DFT results

At the r²SCAN level, the (112) surface of Fe<sub>10</sub>Si in C2/m, No. 12 (outermost layer Fe<sub>10</sub>Si, subsurface Fe<sub>10</sub>Si) shows a work function of 4.78 eV. According to r²SCAN, the (1-20) surface of ordered Ge<sub>0.4375</sub>Si<sub>0.5625</sub> in P1, No. 1 (outermost layer Ge<sub>3</sub>Si<sub>5</sub>, subsurface Ge<sub>4</sub>Si<sub>4</sub>) has a work function of 4.86 eV. At the r²SCAN level, the (101) surface of Ba<sub>3</sub>InGaSn<sub>2</sub> in Imm2, No. 44 (outermost layer Ga, subsurface In) shows a work function of 3.58 eV. At the r²SCAN level, the (0001) surface of Sc3HfAl8 in R3m (ending in 3 Al over Sc, Al and Hf) shows a work function of 4.47 eV. According to r²SCAN, the (100) surface of Fe<sub>3</sub>CoB<sub>4</sub> in Pm, No. 6 (outermost layer FeB, subsurface FeB and FeB) has a work function of 4.65 eV. At the r²SCAN level, the (100) surface of Cr<sub>3</sub>Ge in Pm-3n, No. 223 (outermost layer Cr, subsurface Cr<sub>2</sub>Ge) shows a work function of 3.47 eV. At the r²SCAN level, the (210) surface of TaCoP in Pnma, No. 62 (outermost layer P, subsurface Ta) shows a work function of 4.39 eV. At the r²SCAN level, the (10-11) surface of DyMn<sub>6</sub>Sn<sub>6</sub> in P6/mmm, No. 191 (outermost layer 2 Sn, subsurface 3 Mn) shows a work function of 4.36 eV.